Computed values

With r2SCAN, we obtain for RhCo3Hf4 (R-3m) a rhodium site moment of 0.33 Bohr magnetons.
Calculations on PuBaRb2F8 (I-4m2) with r2SCAN yield a plutonium site moment of 3.60 Bohr magnetons.
With r2SCAN, we obtain for SnCu4Cr (F-43m) a chromium site moment of 3.77 Bohr magnetons and a tin site moment of -0.07 Bohr magnetons.
With r2SCAN, we obtain for Co8Nb3Zr (P3m1) a zirconium site moment of -0.31 Bohr magnetons.
With r²SCAN+rVV10, we obtain for PaBaLiSe3 (P21/m) a protactinium site moment of 1.28 Bohr magnetons.
Calculations on Ni5Co (P-6m2) with r2SCAN yield a cobalt site moment of 2.02 Bohr magnetons.
Calculations on EuRbCs2Cl6 (R-3m) with r²SCAN+rVV10 yield a europium site moment of 6.10 Bohr magnetons and a chlorine site moment of -0.03 Bohr magnetons.
Calculations on GaRuNi2Sc4 (R-3m) with r2SCAN yield a nickel site moment of 0.38 Bohr magnetons, a ruthenium site moment of 0.15 Bohr magnetons and a gallium site moment of 0.06 Bohr magnetons.
Calculations on Ba6AgIn2N (P21/c) with r2SCAN yield an indium site moment of 0.36 Bohr magnetons.
With r2SCAN, we obtain for IrCo3 (Pmm2) an iridium site moment of 0.61 Bohr magnetons.
Calculations on Ra2NiPaO6 (Fm-3m) with r²SCAN+U yield a nickel site moment of 1.45 Bohr magnetons and an oxygen site moment of -0.08 Bohr magnetons.
Calculations on Mg30MnCrO32 (P4/mmm) with r²SCAN+U yield a manganese site moment of 4.20 Bohr magnetons and a chromium site moment of 3.17 Bohr magnetons.
Calculations on Na3Eu(CO3)3 (Ama2) with r2SCAN yield a europium site moment of 6.05 Bohr magnetons.
With r2SCAN, we obtain for RhLi2Na2O4 (C2/m) a rhodium site moment of 0.54 Bohr magnetons.
Calculations on RuFeTaTi (P4mm) with r2SCAN yield a titanium site moment of -0.31 Bohr magnetons, a tantalum site moment of -0.18 Bohr magnetons, an iron site moment of 1.66 Bohr magnetons and a ruthenium site moment of 0.06 Bohr magnetons.
With r2SCAN, we obtain for K2PaNpN4 (P2/m) a neptunium site moment of 1.88 Bohr magnetons.